Simulation summary

crystal	space group	case	theory	remark	result
CaLaCo4P4	P4/mmm	neutral B_i center, 40-atom supercell	hybrid DFT (HSE06)	-	density of states within about 0.4 eV of the Fermi level 0.339 states/eV per atom; spin polarisation near the Fermi level -1.17 %; net spin moment of the cell 15.03 μB; largest spin moment on one atom 1.083 μB
Sc4Ag2ZnGa	R-3m	(11-20) surface, 9.5 Å film	HISS	-	density of states within about 0.2 eV of the Fermi level 0.594 states/eV per atom
Mg6CuGa2	P-62m	neutral Ga_Mg center (13-fold site), 27-atom supercell	vdW-DF2	-	density of states within about 0.4 eV of the Fermi level 0.391 states/eV per atom
Y5Ir4Ni	P4/mmm	(101) facet, thickness t = 9.8 Å	DFT (r2SCAN)	-	density of states within about 0.2 eV of the Fermi level 0.585 states/eV per atom
TaNb4	I4/m	-	PET-MAD-S 1.6 (machine-learned potential)	without LO-TO splitting	highest zone-center phonon 172 cm⁻¹
CaPt3B	P-6m2	neutral O_i center, supercell size: 30 atoms, reference: pure elements	DFT (r2SCAN)	-	formation energy -0.57 eV
WMoSTe3	P3m1	Br_S center (next to 3 Mo), substitution level 1/6	r2SCAN0	-	theoretical widest gap near the Fermi level 0.454 eV; theoretical gap between filled and empty levels 0.000 eV
ε-HFeO2	Pmn21	-	r2SCAN+rVV10	-	magnetic moment 1.25 μB per atom
CaSi3	I4/mmm	As_Si center (site 2 of 2), substitution level 1/48	hybrid DFT (HSE06)	-	substitution energy -0.45 eV
CoSn2	I4/mcm	Ti_Sn center, substitution level 1/16	hybrid DFT (HSE06)	-	substitution energy -0.79 eV
CaY6Se8	Fm-3m	neutral B interstitial, 60-atom cell	DFT (r2SCAN)	doubtful	density of states within about 0.4 eV of the Fermi level 0.327 states/eV per atom
PtAg4	I4/m	-	hybrid DFT (HSE06)	-	density of states within about 0.4 eV of the Fermi level 0.231 states/eV per atom
TlCoBiCl6	P312	(11-20) facet, thickness t = 13.4 Å	DFT-PBEsol	-	theoretical band gap 0.20 eV
Sr2CuO3	Immm	Rh_Sr center, substitution level 1/10	DFT (r2SCAN)	-	density of states within about 0.4 eV of the Fermi level 0.106 states/eV per atom; net spin moment of the cell 0.000 μB; largest spin moment on one atom 0.593 μB
CuAgIrBr6	R3	-	rVV10	-	magnetic moment 0.10 μB per atom
antarcticite (CaH12O6Cl2)	-	neutral H_i center, 42-atom supercell	DFT-PBEsol	doubtful: the cell's symmetry or starting geometry may have kept it from a lower structure	net spin moment of the cell 0.331 μB; largest spin moment on one atom 0.007 μB
In3PAs2	P2_1	Ge_In center (site 2 of 3), substitution level 1/12	DFT-PBEsol	doubtful	substitution energy 0.96 eV
Cd4TeSe2S	Pm	-	DFT (r2SCAN)	-	density 5.404 g/cm³; mean distance to the nearest neighbour 2.627 Å; mean distance from S to its 4 nearest neighbours 2.571 Å; mean distance from Te to its 4 nearest neighbours 2.806 Å
Rh3Cu	I4/mmm	Ag_Cu center, Ag doping level: 10%	hybrid DFT (HSE06)	-	density of states within about 0.4 eV of the Fermi level 0.872 states/eV per atom
Zr3NiLi2Al3	P-62m	-	DFT (r2SCAN)	-	lattice constant a 6.563 Å; lattice constant c 4.082 Å; density 4.659 g/cm³; mean distance to the nearest neighbour 2.585 Å; mean distance from Li to its 9 nearest neighbours 2.763 Å
Ba2CaBiO6	R-3	(11-20) facet, thickness t = 6.1 Å	MACE-MPA-0 (machine-learned potential)	-	surface energy 0.68 J/m²
NaAuSe2	P2_1/c	(010) facet, thickness t = 12.5 Å	HSE12s+SOC	-	ionization energy 5.38 eV
Ba3ScSn2O9	P-3m1	Ge_Sn center, substitution level 1/6	r2SCAN+D3(BJ)-ATM	-	density of states within about 0.4 eV of the Fermi level 0.591 states/eV per atom
CaRh3Sn2	P6mm	-	r2SCAN+rVV10+SOC	-	density of states within about 0.4 eV of the Fermi level 0.488 states/eV per atom
Ba4Sr2Ca3	C2/m	-	vdW-DF2	-	density of states within about 0.2 eV of the Fermi level 1.115 states/eV per atom
HfNbS2Te2	P2/m	-	HSE06+D3(BJ)	doubtful: it includes the strain energy of another functional's geometry	formation energy -1.10 eV per atom
Al4PAsSb2	P3m1	(11-20) facet, thickness t = 10.3 Å	DFT (LDA)	doubtful: it includes the strain energy of another functional's geometry	surface energy 0.62 J/m²
Sc3Rh2PdGa3	P-62m	(10-10) facet, thickness t = 6.2 Å	optB88-vdW	-	work function 3.82 eV
Zr2PtNi2	P4/mbm	Au_Pt center, substitution level 1/6	DFT-PBEsol	-	substitution energy 0.63 eV
RbMgAgTe2	I-4m2	-	SOGGA	-	elastic constant C33 35.90 GPa; elastic constant C44 8.95 GPa; Poisson's ratio (Hill average) 0.289; longitudinal speed of sound in a polycrystal 2.748 km/s; transverse speed of sound in a polycrystal 1.496 km/s; elastic Debye temperature 159.3 K
ordered Ti2In0.5Ga0.5	C2/m	-	DFT (r2SCAN)	-	shortest distance between two atoms 2.760 Å
ZrS2I2	C2/m	neutral V_Zr center, 30-atom supercell	rVV10	doubtful	theoretical widest gap near the Fermi level 0.603 eV